Si₀.₃₉Se₀.₃₇As₀.₂₄ glass / r2SCAN with HSE06's shift (remark: a learned potential made the glass; this method failed a lab check: Tauc gap, between like materials) / calculated Tauc gap 1.77 eV
aluminum calcium barium oxynitride glass (Al₀.₅₁Ca₀.₂₇Ba₀.₂₂O₀.₅₀₂N₀.₅₀₂) / r2SCAN with HSE06's shift (remark: a learned potential made the glass) / calculated Tauc gap 3.04 eV / refractive index at 633 nm 2.019
amorphous Ti78Si22 oxide / r2SCAN with HSE06's shift (remark: a learned potential made the glass) / calculated Tauc gap 4.11 eV / refractive index at 633 nm 2.189
Ca₀.₃₈B₀.₃₇Si₀.₂₅O₁.₄₄ glass / r2SCAN with HSE06's shift (remark: a learned potential made the glass) / calculated Tauc gap 6.61 eV / refractive index at 633 nm 1.613
amorphous Si51Al38Ca11 oxynitride with 41% N / r2SCAN with HSE06's shift (remark: a learned potential made the glass) / calculated Tauc gap 5.27 eV / refractive index at 633 nm 1.793
amorphous Si59Ba28Mg13 oxynitride with 43% N / r2SCAN with HSE06's shift (remark: a learned potential made the glass) / calculated Tauc gap 4.23 eV / refractive index at 633 nm 1.828
Te₀.₆₆In₀.₁₈Ge₀.₀₉S₀.₀₇ glass / r2SCAN with HSE06's shift (remark: a learned potential made the glass; this method failed a lab check: Tauc gap, between like materials) / calculated Tauc gap 0.683 eV
silicon magnesium boron oxynitride glass (Si₀.₆₁Mg₀.₂₃B₀.₁₆O₀.₇₂₅N₀.₆₄₃) / r2SCAN with HSE06's shift (remark: a learned potential made the glass) / calculated Tauc gap 5.17 eV / refractive index at 633 nm 1.772
a-Ge31S26As22Se21 / r2SCAN with HSE06's shift (remark: a learned potential made the glass; this method failed a lab check: Tauc gap, between like materials) / calculated Tauc gap 1.29 eV
Ta₀.₇₉Si₀.₁₂La₀.₀₉Ox glass / r2SCAN with HSE06's shift (remark: a learned potential made the glass) / calculated Tauc gap 4.73 eV / refractive index at 633 nm 2.011
Al₀.₃₂Zn₀.₂₅P₀.₂₃B₀.₂O₁.₆ glass / r2SCAN with HSE06's shift (remark: a learned potential made the glass) / calculated Tauc gap 5.34 eV / refractive index at 633 nm 1.598
Si₀.₆₇Al₀.₂₅Ti₀.₀₈O₁.₈₈ glass / r2SCAN with HSE06's shift (remark: a learned potential made the glass) / calculated Tauc gap 4.43 eV / refractive index at 633 nm 1.537